First-principles data

Q: What does r2SCAN+U give for CaCuCmO3Cl [P4/nmm]?
A: The electrons per atom (filled shells, Cu 3d) is 9.2, the band centre from the valence band top (filled shells, Cu 3d) is -4.36 eV, the electrons per atom (filled shells, Cm 6d) is 1.2, the band centre from the valence band top (filled shells, Cm 6d) is -3.48 eV, the electrons per atom (filled shells, Cm 5f) is 7.1 and the band centre from the valence band top (filled shells, Cm 5f) is -1.05 eV.

Q: What does r2SCAN give for Sn2CuV [P4/nmm]?
A: The sizes of spin moments (with spin-orbit coupling, V) is 2.44 μB.

Task: estimate the r2SCAN+U result for TcPuBa2O6 [Fm-3m].
Answer: field gradient Vzz (Ba) 0.42 ×10²¹ V/m², field gradient's asymmetry (Ba) 0.62, quadrupole coupling size (Ba) 2.37 MHz, highest NQR line (Ba) 1.26 MHz, field gradient Vzz (Tc) -1.27 ×10²¹ V/m² and field gradient's asymmetry (Tc) 0.48

Task: estimate the r2SCAN result for Ir2RhV [Cmcm].
Answer: states at the Fermi level 0.40 per eV per atom

Q: What does r2SCAN shifted to the HSE06 gap give for RbSbSO4F2 [Pna2_1]?
A: The refractive index at long wavelengths is 1.65, the electronic permittivity is 2.73, the refractive index at 589 nm is 1.67, the birefringence at long wavelengths is 0.055, the birefringence at 589 nm is 0.061 and the Abbe number is 45.

Q: What does r2SCAN+rVV10 give for Li3FrPo2 [C2/m]?
A: The energy above hull is 10 meV/atom, the density is 5.64 g/cm³ and the formation energy with spin-orbit coupling is -0.944 eV/atom.

Task: estimate the r2SCAN result for SrIn4 [I4/mmm].
Answer: wavelength (dip in reflectance) 740 nm and reflectance (dip in reflectance) 58 %

Q: What does r2SCAN+rVV10 give for GaLa4Se3 [Pm-3m]?
A: The field gradient Vzz (Ga) is 0.00 ×10²¹ V/m², the field gradient Vzz (Se) is 3.32 ×10²¹ V/m² and the field gradient's asymmetry (Se) is 0.00.

Q: What does r2SCAN+rVV10 give for C30H28N4 [P-1]?
A: The distance to the next valence band is 0.01 eV.

Q: What does r2SCAN+rVV10 shifted to the HSE06 gap give for AgHP2O6 [C2/c]?
A: The refractive index at long wavelengths is 1.69, the electronic permittivity is 2.86, the refractive index at 589 nm is 1.71, the birefringence at long wavelengths is 0.050, the birefringence at 589 nm is 0.049 and the Abbe number is 49.

Q: What does r2SCAN give for Pt3Sr2O9 [I23]?
A: The states at the Fermi level is 0.38 per eV per atom.

Q: What does r2SCAN give for MnNbTi3 [C2/m]?
A: The nearest neighbours (Ti–Mn) is 2.49 Å and the nearest neighbours (Ti–Nb) is 2.85 Å.

Q: What does r2SCAN shifted to the HSE06 gap give for PdRbIO6 [P312]?
A: The refractive index at long wavelengths is 2.03, the electronic permittivity is 4.13, the refractive index at 589 nm is 2.13, the birefringence at long wavelengths is 0.259, the birefringence at 589 nm is 0.326 and the Abbe number is 12.

Task: estimate the r2SCAN result for Mg16InAl12 [Cm].
Answer: plasma frequency 4.08 eV, rms Fermi velocity 6.14 ×10⁵ m/s, resistivity times mean free path 20.2 ×10⁻¹⁶ Ω m², lowest plasma frequency 3.96 eV, highest plasma frequency 4.18 eV and resistivity times mean free path along best axis 19.4 ×10⁻¹⁶ Ω m²

Q: What does r2SCAN+U+rVV10 give for RbGeVI6 [P312]?
A: The magnetisation is 0.062 T.

Task: estimate the r2SCAN+rVV10 result for C8H20BNaO4 [P2_12_12].
Answer: quadrupole coupling size (B) 0.243 MHz and highest NQR line (B) 0.121 MHz

Q: What does r2SCAN+rVV10 give for PaPdLiTe3 [P2_1/m]?
A: The electron density of states mass is 11 m_e, the effective density of conduction states at 300 K is 9.4e+20 per cm³, the distance to the next conduction band is 0.00 eV, the hole mass is 0.54 m_e, the hole density of states mass is 1.0 m_e and the effective density of valence states at 300 K is 2.6e+19 per cm³.

Task: estimate the r2SCAN+U result for FeRaF6 [C2/m].
Answer: sizes of spin moments (with spin-orbit coupling, Fe) 3.27 μB and net spin moment (with spin-orbit coupling) 4.00 μB per formula unit

Q: What does r2SCAN give for PdMgCaGe2 [I-4m2]?
A: The field gradient Vzz (Ge) is -6.89 ×10²¹ V/m², the field gradient's asymmetry (Ge) is 0.07, the quadrupole coupling size (Ge) is 32.7 MHz and the highest NQR line (Ge) is 5.44 MHz.

Task: estimate the r2SCAN result for ordered LiScAuIn0.5Al0.5 [P-4m2].
Answer: mean Bader charge (Li) 0.84 e, mean Bader charge (Sc) 1.52 e, mean Bader charge (Au) -2.62 e, mean Bader charge (In) -0.43 e and mean Bader charge (Al) 0.96 e

Task: estimate the r2SCAN+rVV10 result for CaGeBr4 [C2].
Answer: volume 31.0 Å³/atom

Q: What does r2SCAN+rVV10 give for Bi5Ti3K [P6/mmm]?
A: The permittivity at 633 nm (ε1) is 6.5 and the permittivity at 633 nm (ε2) is 8.0.

Task: estimate the r2SCAN result for Ga2AgBa6 [Immm].
Answer: electrons per atom (filled shells, Ba 5p) 6.0, band centre from the Fermi level (filled shells, Ba 5p) -14.47 eV, electrons per atom (filled shells, Ag 4d) 9.9, band centre from the Fermi level (filled shells, Ag 4d) -4.59 eV, electrons per atom (filled shells, Ga 4s) 1.6 and band centre from the Fermi level (filled shells, Ga 4s) -5.50 eV

Task: estimate the r2SCAN+U+rVV10 shifted to the HSE06 gap result for K2TlTiBr6 [P-1].
Answer: refractive index at long wavelengths 1.88, electronic permittivity 3.53, refractive index at 589 nm 1.95, birefringence at long wavelengths 0.034, birefringence at 589 nm 0.037 and onset of direct absorption at 1 per μm 2.79 eV